An O atom (bonded to 1 In, 1 Ga and 1 Zn; 3.21 Å from the defect) at interstitial H (charge +1; as a hydroxyl; nearest metals Zn at 2.4 Å, Zn at 2.5 Å, Zn at 2.6 Å, In at 2.7 Å and Zn at 2.9 Å) in amorphous InGaZnO4 (a-InGaZnO4) was studied in DFT-r2SCAN (remark: not checked against measurements; a learned potential made the glass; includes a lasting rearrangement of the glass; without the cell's charged background, about 0.2 eV higher per unit of positive charge; with the core hole its sign may differ), where its ΔEB(O 1s, initial state) with respect to the pristine-film O average equals -0.07 eV and its O 1s binding energy shift in the initial-state approximation, relative to the same atom without the defect equals -0.08 eV.
gaseous ZnMe(NEt2) (name: (diethylamido)(methyl)zinc) was studied in ωB97X-D3(BJ), where its zero-point energy equals 4.747 eV.
aqueous-phase [NbO(C4H4O6)(OH)2]− (octahedral, singlet, ligand bound by 1 alcohol OH and 2 carboxyl O, protonated at alcohol O and coordinated alcohol O; ligand, in any protonation state: L-tartrate) was studied in ωB97M-V/SMD//B3LYP-D4 with 12 explicit outer waters, where its total IAO charge on the outer water molecules equals -0.11 e.
an adsorbed indium cluster of 2 atoms on clean TiN(100) (lowest-energy structure found, unreacted with the surface) was studied in r2SCAN+rVV10 (remark: this method missed its lab check), where its energy gain per atom on clustering of isolated adatoms (positive if clustering is favourable) equals 0.41 eV, its E_detach (one atom to an isolated adatom) equals 0.82 eV and its cohesive energy per atom of the adsorbed cluster, including its bonding to the surface, vs. free atoms (positive = bound) equals 2.33 eV.
Within RPBE//rev-vdW-DF2, the bimolecular surface reaction of MoO2F2 and AlH3 adsorbates to AlH3F and MoO2F adsorbates on the (110) face of molybdenum (remark: a much lower path may exist; DFT didn't follow the whole path; a reactant or product has no intact minimum) is found to have an energy barrier measured from the isolated adsorbed reactants of 1.51 eV.
Within HSE06 on r2SCAN geometries, an O atom (neighbours Ga at 1.86 Å (which has 3 O), Zn at 2.02 Å (5 O), In at 2.39 Å (6 O), In at 2.41 Å (6 O); 2.91 Å from the defect) at an O vacancy (charge +1; the missing O was bonded to 1 In, 1 Ga and 2 Zn; nearest metals Ga at 1.8 Å, Zn at 2.2 Å, Zn at 2.3 Å, In at 2.5 Å and Zn at 3.5 Å) in amorphous InGaZnO_x (In/Ga/Zn molar ratio 2/1/3) (remark: not checked against measurements; a learned potential made the glass; this form is never the stable one in HSE06) is found to have a ¹⁷O Fermi contact term of -37.0 MHz, a smallest-magnitude principal value of the ¹⁷O hyperfine tensor of -25.7 MHz, a ¹⁷O hyperfine tensor eigenvalue of second-largest magnitude of -25.9 MHz and a principal ¹⁷O HFCC (largest in magnitude) of -59.2 MHz.
Within ωB97M-V with measured sublimation enthalpies and rev-vdW-DF2's formation energy of the solid, the reaction Ti(CH3)Cl3(g) + Al(CH3)3(g) → TiAl(s) + 1/2 C2H6(g) + 3 CH3Cl(g) (remark: this method missed its lab check) is found to have a ΔH_298K for the reaction of 2.62 eV.
Within r2SCAN+rVV10, HfCl4 on unpassivated, bare Re(0001) (molecular adsorption, coverage 0.95 nm⁻²) is found to have an energy cost of deforming the surface to its adsorbed geometry of 0.29 eV, a molecular deformation energy on adsorption of 2.86 eV, an interaction energy between the distorted adsorbate and distorted surface of -5.75 eV, an E_ads,nl (nonlocal dispersion part of the adsorption energy) of -0.91 eV, a change in zero-point energy upon adsorption of 0.01 eV and a top harmonic vibrational wavenumber of the adsorbate of 290 cm-1.